Calculations on Al1 Co2 Cu2 (Imm2) (-1.5% uniaxial strain along [100]) with PBEsol yield a volume of 11 Å³ per atom.